First-principles data

Formula  Symmetry  Theory  Result
LaNaOSe  P4/nmm  DD-RSH-CAM+SOC  calculated electronic band gap 4.18 eV
LaBiAl2O6 (lanthanum bismuth aluminum oxide)  I4mm  PBEsol+D3(BJ)  average ε∞ 5.560; long-wavelength refractive index n∞ averaged over polarisation directions 2.358; birefringence n∥ − n⊥ relative to the optic axis -0.113
Y3AlC (yttrium aluminum carbide)  Pm-3m  PET-OMAD-S (machine-learned potential)  incompressibility 79 GPa
AuBS2  I-42d  r2SCAN+D3(BJ)  CBM effective mass 0.24 m_e